First-principles data

monoclinic zirconium oxide (P2_1/c, no. 14), Cl-on-O substitution neighboring a Si-on-Zr substitution, charge 0, spin 1/2, on the O site with 3 Zr at a mean 2.09 Å, about C1 symmetry, nucleus: Zr with 7 O at 2.05 to 2.31 Å, 3.3 Å from the atom with the most spin by hybrid DFT (HSE06) (remark: hardly checked against measurements for such a metal; this charge is never the stable one; the orbital term is left out, and may be large; the isotropic part lacks core polarization) -> axial ⁹¹Zr hyperfine coupling b (A∥ = a + 2b) -1.17 MHz